When an O vacancy with added N (charge +5; 1.9 Å into the amorphous InGaZnO4 from the interface; nearest its centre are N at 0.0 Å, O at 1.2 Å and O at 1.3 Å) in a stack of amorphous Al2O3 on amorphous InGaZnO4 is calculated with PBEsol on HSE06 geometries (remark: atoms' shifts narrowly missed their lab check; one small model of the interface; includes a wider rearrangement of the stack; an unsure alignment; atoms move off their sites; the passivant doesn't stay bonded at the defect), the initial-state contribution to the defect-induced Ga 2p binding-energy shift of an atom 3.4 Å from the defect's center is 0.53 eV, the initial-state contribution to the defect-induced O 1s binding-energy shift of an atom 3.5 Å from the defect's center is 0.73 eV, the initial-state contribution to the defect-induced In 3d binding-energy shift of an atom 3.7 Å from the defect's center is 0.86 eV and the initial-state contribution to the defect-induced O 1s binding-energy shift of an atom 3.7 Å from the defect's center is 0.52 eV.
We ran r2SCAN with half a core hole on an O atom (neighbours Zn at 1.93 Å (which has 4 O), Zn at 1.98 Å (4 O), Zn at 1.99 Å (4 O), Zn at 2.00 Å (4 O)) in amorphous In-Ga-Zn oxide (In:Ga:Zn = 1:3:2) (defect-free, quenched sample 7, 1 eV broadening, energy scale calibrated to ZnO's measured peak) (remark: not checked against measurements; a learned potential made the glass) and found that its O K-edge σ_abs at peak 1 of 2 is 0.93 Mb and its O K-edge XAS intensity at the top of peak 2 of 2 (as a cross section) is 1.55 Mb.
When an O atom (bonded to 1 H at 1.00 Å, 1 Ga at 1.88 Å and 1 In at 2.12 Å; bonded to the added H; 2.5 Å into the amorphous InGa3Zn2O8 from the interface) at a Ga vacancy with added 2 H (charge -1; 2.9 Å into the amorphous InGa3Zn2O8 from the interface) in a stack of amorphous HfO2 on an amorphous InGa3Zn2O8 substrate is calculated with PBEsol ΔSCF on HSE06 geometries (remark: atoms' shifts narrowly missed their lab check; one small model of the interface; includes a wider rearrangement of the stack), the O 1s core-level shift relative to the same atom in the defect-free structure is 1.18 eV, the O 1s core-level shift in the initial-state approximation, with respect to the same atom in the absence of the defect is 0.68 eV and the final-state component of the O 1s CLS vs. the same atom in the defect-free cell is 0.50 eV.
We ran r2SCAN+rVV10 on a ferroelectric o-phase (Pca21) Hf0.5Zr0.5O2 (001) layer between two grounded Ti (0001) contacts (8 cation planes thick, ordered alloy, hcp Ti strained to fit the film, abrupt single-domain model, polarization counted from cubic fluorite, polarized from bottom to top, with one O moved from the film's outermost layer into the electrode at the top interface, one per 79 Å², neutral cell, planes counted from the interface that the polarization points away from) (remark: not checked against measurements; the film became distorted at an interface) and found that its polar cation–anion off-centring along the film normal in cation layer 2 is 0.26 Å, its polar cation–anion off-centring along the film normal in cation layer 3 is 0.27 Å, its polar cation–anion off-centring along the film normal in cation layer 4 is 0.28 Å, its polar cation–anion off-centring along the film normal in cation layer 5 is 0.28 Å, its polar cation–anion off-centring along the film normal in cation layer 6 is 0.27 Å and its polar cation–anion off-centring along the film normal in cation layer 7 is 0.18 Å.
When the gas-phase dissociative electron attachment e⁻ + BMe2(SiMe3) → BMe2⁻ + SiMe3 is calculated with r2SCAN-D4//ωB97X-D3(BJ) (remark: not checked against measurements), the thermodynamic energy threshold E_thr at 0 K is 3.46 eV.
When Co on Pt's site at the coherent twin boundary on (111) in Pt in Fm-3m is calculated with DFT (r2SCAN) (remark: an electronic state is unsure), the Bader charge of Co at the site nearest the fault plane is 0.80 e, the d_min(Co–X) at the site nearest the fault plane, X = any neighboring atom is 2.735 Å, the net atomic charge of Co from Bader analysis, far from the fault is 0.80 e, the distance between Co and its closest neighboring atom, far from the fault is 2.734 Å and the relaxation volume at a bulk-like site far from the fault plane is -2.8 Å³.
When gaseous HfF(NH3) (name: amminefluorohafnium) is calculated with binary-encounter-Bethe (BEB) theory on Hartree-Fock orbitals with an ωB97M-V threshold (remark: not checked against measurements; its ionization threshold is unsure), the total electron-impact ionization cross section at 8 eV is 1.72 Å², the total electron-impact ionization cross section at 10 eV is 3.28 Å², the total electron-impact ionization cross section at 12 eV is 4.46 Å² and the total electron-impact ionization cross section at 15 eV is 5.68 Å².
We ran DFT-LDA on a 6L WSe2 stack with AbA BcB AbA CaC AbA BcB stacking (sites lettered from the bottom, anions in capitals) (remark: not checked against measurements; the LDA lacks long-range dispersion) and found that its interlayer binding energy per interface is 12.44 meV/Å².
We ran r2SCAN+rVV10 on the removal of one surface atom as H2O(g) on initially bare rutile TiO2(110), after adsorbing 7.8 HBr per nm² (1.15 nm² cell) (remark: not checked against measurements; a rebuilt layer, which a real surface needn't reach; an upper bound; sensitive to the slab's thickness) and found that its E_removal (easiest site found, any ligands from the surface) is 0.78 eV.
We ran r2SCAN with half a core hole on an O atom (neighbours In at 2.00 Å (which has 5 O), In at 2.08 Å (6 O), In at 2.11 Å (5 O)) in amorphous-phase In2O3 (defect-free, quenched sample 7, 1 eV broadening, energy scale calibrated to ZnO's measured peak) (remark: not checked against measurements; a learned potential made the glass) and found that its O K-edge σ_abs at peak 1 of 3 is 0.80 Mb, its O K-edge XAS intensity at the top of peak 2 of 3 (as a cross section) is 1.09 Mb and its O K-edge NEXAFS cross section at the 3rd of 3 maxima is 0.78 Mb.
We ran harmonic transition-state theory on r2SCAN+rVV10//rev-vdW-DF2 on the dissociation of adsorbed Ta(CO)2 to adsorbed Ta(CO) and CO on N-terminated ε-TaN(10-11) (remark: the same calculation in rev-vdW-DF2 missed its lab check on barriers; a lower minimum than the products' lies just after the saddle) and found that its log10 of the reverse rate coefficient in s⁻¹ per surface site at 300 °C, for unit coverages of the reacting species is 12.4.
We ran rev-vdW-DF2//r2SCAN+rVV10 on the reaction Ga* + 3 HCl(g) + 2 NMe3(g) → Ga vacancy holding 3 H + GaCl3(NMe3)2(g) at a top Ga atom (originally bonded to 3 O) on clean (010) facet of β-Ga2O3 (1.37 nm² cell) (remark: not checked against measurements; the surface is metastable, as it has a lower form) and found that its energy change of the overall reaction per etched atom is -5.88 eV.
We ran r2SCAN+rVV10 on MgCl2 on SnS2 (antiparallel heterobilayer, AbC BaC stacking) (sites lettered from the bottom, anions in capitals, strained to a common lattice) (remark: not checked against measurements) and found that its energy referenced to the AbC AcB stacking order is 0.20 meV per unit cell, its interlayer separation measured between the facing planes of atoms is 3.146 Å, its change in electrostatic potential from the bottom vacuum to the top vacuum is 93.9 mV, its interlayer shear mode frequency in the rigid-layer approximation is 18.6 1/cm, its layer-breathing mode (LBM) frequency for rigid layers is 37.1 1/cm and its areal density of electrons transferred from the bottom to the top layer is -2.46 ×10¹² cm⁻².
We ran rev-vdW-DF2 on CH3C(O)CHC(CH2)O on θ-CuAl2(101), Al/Cu termination and found that its minimum bond length from adsorbed-species carbon to surface aluminum is 2.16 Å, its minimum bond length from adsorbed-species oxygen to surface aluminum is 1.82 Å, its minimum bond length from adsorbed-species carbon to surface copper is 2.27 Å, its longest C-C bond length in the adsorbate is 1.50 Å and its length of the longest C-O bond within the adsorbed species is 1.34 Å.
We ran LAK ΔSCF on r2SCAN geometries on a Ga atom (neighbours O at 1.80, 1.82, 1.82 and 1.92 Å; nearest metal In at 2.95 Å) in amorphous In-Ga-Zn oxide (In:Ga:Zn = 3:1:1) (defect-free, quenched sample 7) (remark: not checked against measurements; a learned potential made the glass) and found that its Ga 2p XPS binding energy shift vs. the mean over Ga atoms in the defect-free film is 0.19 eV.
When InGaZnO4 (R3m) with Sn on 6.25% of the Zn sites (7.7×10²⁰ cm⁻³) (crystal with Ga and Zn in separate layers, periodic array of neutral dopants, at the undoped r2SCAN lattice, no spin-orbit coupling) is calculated with DFT (r2SCAN) (remark: not checked against measurements; the Fermi level is uncertain), the Fermi energy measured from the bottom of the conduction band is 1.403 eV.